Simulation summary

compound  space group  functional  result
delta-strontium metasilicate  -  r2SCAN  lattice thermal conductivity along the a axis at 300 K from the Boltzmann transport equation with r2SCAN 2.24 W m-1 K-1; BTE-calculated b-direction phonon thermal conductivity κ_ph at 300 K in r2SCAN 2.40 W m-1 K-1; lattice contribution to the c-axis thermal conductivity at 300 K from Boltzmann transport theory at the r2SCAN level 2.28 W m-1 K-1; phonon mean free path at 50% cumulative lattice thermal conductivity at 300 K (BTE, r2SCAN) 31.2 nm; average lattice thermal conductivity κ_L at 300 K without isotope scattering (Boltzmann transport equation, r2SCAN) 2.44 W m-1 K-1; relative weight of four-phonon processes in the scattering of heat-conducting phonons at 300 K (r2SCAN Boltzmann transport) 6.2 %
Zr3Ga2N  P4132  r2SCAN  bulk modulus K 150 GPa
2H-BaNiO3  P63/mmc  harmonic phonons in HSE06 (as a correction to r²SCAN's)  highest zone-centre mode wavenumber from HSE06 neglecting LO/TO splitting 667 cm⁻¹; largest imaginary phonon frequency (HSE06, given as negative, 0 if none) -33 cm⁻¹; lowest ω_opt(Γ) from HSE06 (< 0 if imaginary) -8 cm⁻¹; HSE06 frequency of the lowest cell-doubling zone-boundary mode (imaginary modes shown as negative) -33 cm⁻¹; upper limit of the phonon spectrum calculated with HSE06 694 cm⁻¹
cubic LiTCB (LiBC4N4)  P-43m  HSE06  mean atomic volume 16.7 Å³/atom
tetragonal Dy1 Pt2 Si2(112) surface  P4/nmm  r2SCAN  work function Φ 4.28 eV
monoclinic monocalcium gallate (CaGa2O4)  P2_1/m  Boltzmann equation in r²SCAN  off-diagonal share of the lattice thermal conductivity at 300 K from r2SCAN Boltzmann transport 5.68 %; max-to-min anisotropy ratio of the phonon thermal conductivity at 300 K from r²SCAN BTE calculations 1.68; lattice thermal conductivity along the least conductive direction at 300 K (r2SCAN) 7.20 W m-1 K-1; average frequency-normalised phonon linewidth at 300 K (Boltzmann transport, r2SCAN) 2.30 %; direction-averaged lattice contribution to the thermal conductivity at 300 K from Boltzmann transport theory at the r2SCAN level 9.15 W m-1 K-1
Sb2OSe2  C2/m  r²SCAN+rVV10  density 5.80 g/cm^3; energy relative to the most stable decomposition products 6 meV per atom; cohesive energy E_c 3.44 eV/atom
orthorhombic Al1 Sb1 Te1 Zn1  Pmm2  HSE06  theoretical E_gap 1.32 eV